La4AgZn2Al [C2, no. 5] | DFT-HSE06 | density of electronic states g(E) within roughly 0.4 eV on either side of the Fermi level 0.733 states/eV per atom
La6GdSe8 [Fm-3m, no. 225], (001)-plane biaxial strain: -3.6% | DFT-PBEsol | density of electronic states g(E) within roughly 0.4 eV on either side of the Fermi level 0.760 states/eV per atom | spin polarization P close to the Fermi level -38.21 % | maximum atom-resolved spin moment 6.896 Bohr magnetons | E(ε) − E(0) 45.99 meV atom⁻¹ | mean in-plane stress σ∥ (positive = tensile) -7.889 GPa
Ti5CrMn6 [Immm] | DFT-PBEsol | density of electronic states g(E) within roughly 0.4 eV on either side of the Fermi level 0.933 states/eV per atom
IrMn [P4/mmm], +1% biaxial strain in the (001) plane | LDA (VWN) | density of electronic states g(E) within roughly 0.4 eV on either side of the Fermi level 1.013 states/eV per atom | maximum atom-resolved spin moment 1.879 Bohr magnetons
TaNbO4 [Pmn21] | SCAN | density of electronic states g(E) within roughly 0.4 eV on either side of the Fermi level 0.413 states/eV per atom
InSb [Cmcm, no. 63], under 1 GPa | DFT-r2SCAN | density of electronic states g(E) within roughly 0.4 eV on either side of the Fermi level 0.366 states/eV per atom
FeCo10Ni [Pmm2, no. 25], under 20 GPa | DFT-r2SCAN | density of electronic states g(E) within roughly 0.4 eV on either side of the Fermi level 0.730 states/eV per atom | spin polarization P close to the Fermi level -65.53 % | maximum atom-resolved spin moment 2.590 Bohr magnetons
ordered ReO3-type FeZrF6 | DFT-PBEsol | density of electronic states g(E) within roughly 0.4 eV on either side of the Fermi level 0.500 states/eV per atom | spin polarization P close to the Fermi level -100 % | maximum atom-resolved spin moment 3.445 Bohr magnetons